[DFT-PBEsol] BeZnGe2As2P2 [C2]: mean bond length at the Zn site for 4-fold coordination = 2.372 Å, mean bond length at the Be site for 4-fold coordination = 2.220 Å
[DFT-PBEsol] Be2ZnCdO4 [Pm]: mean bond length at the Zn site for 4-fold coordination = 2.009 Å, mean bond length at the Cd site for 4-fold coordination = 2.154 Å